S4 Sn1 Ta1, atomically thin sheet by DFT (PBE) (remark: doubtful) → density of states N(E) averaged over approximately EF ± 0.4 eV 0.307 states/eV per atom
Al4 Co1 Cu2 Pt1 (space group No. 25) by DFT (PBE) → density of states N(E) averaged over approximately EF ± 0.4 eV 0.336 states/eV per atom
Pt4 Ru1 (space group No. 139), neutral vacant platinum site (next to 8 Pt and 4 Ru), 25-atom cell by DFT (PBE) → density of states N(E) averaged over approximately EF ± 0.4 eV 1.270 states/eV per atom
pyrite-type gold diantimonide, palladium at the gold position, 1 in 8 by r2SCAN meta-GGA → density of states N(E) averaged over approximately EF ± 0.4 eV 0.405 states/eV per atom
RhCo2Ni (space group Pmm2) by DFT (PBE) → density of states N(E) averaged over approximately EF ± 0.4 eV 1.130 states/eV per atom, spin polarisation of the electronic states near the Fermi level -41.12 %, largest atomic spin magnetic moment 1.893 μ_B
Mo2WAl (space group Imm2) by DFT (PBE) → density of states N(E) averaged over approximately EF ± 0.4 eV 0.706 states/eV per atom, mixing energy relative to Mo3Al and W3Al in the Immm structure -9.618 meV per atom, highest Gamma-point phonon wavenumber of the calculated cell 357.7 cm-1
Mo1 Pt1 (space group No. 187), neutral antisite platinum on the molybdenum sublattice, under -1% of biaxial strain in the (0001) plane, 36-atom cell by DFT (PBEsol) → density of states N(E) averaged over approximately EF ± 0.4 eV 0.796 states/eV per atom
Hf2 N5 Ti3 (space group No. 139), oxygen at the nitrogen position (next to 1 Hf and 5 Ti), 20% O by DFT (PBE) → density of states N(E) averaged over approximately EF ± 0.4 eV 0.417 states/eV per atom
C1 Hf1 N1 W1 (space group No. 156) by r2SCAN meta-GGA → density of states N(E) averaged over approximately EF ± 0.4 eV 0.371 states/eV per atom
nonacobalt octasulfide (Co9S8) (space group No. 139), gallium at the cobalt position (6-fold site), 1 in 18 by r2SCAN meta-GGA → density of states N(E) averaged over approximately EF ± 0.4 eV 0.541 states/eV per atom
gallium (Ga) (space group No. 64), neutral boron interstitial, 32-atom cell by DFT (PBE) → density of states N(E) averaged over approximately EF ± 0.4 eV 0.308 states/eV per atom
Th2 Zn1 (space group No. 140), cadmium at the zinc position, 25% Cd by r2SCAN meta-GGA → density of states N(E) averaged over approximately EF ± 0.4 eV 1.043 states/eV per atom
Ag1 Al5 Cu2 Ir2 (space group No. 8), neutral vacant aluminum site (next to 2 Ag, 2 Al, 3 Cu and 3 Ir), 30-atom cell by r2SCAN meta-GGA → density of states N(E) averaged over approximately EF ± 0.4 eV 0.364 states/eV per atom
CsCl-type AlRh by DFT (PBEsol) → density of states N(E) averaged over approximately EF ± 0.4 eV 0.283 states/eV per atom
EuGe2-type calcium disilicide by AM05 → density of states N(E) averaged over approximately EF ± 0.4 eV 0.208 states/eV per atom
osbornite (titanium nitride) by DFT (PBEsol) → density of states N(E) averaged over approximately EF ± 0.4 eV 0.392 states/eV per atom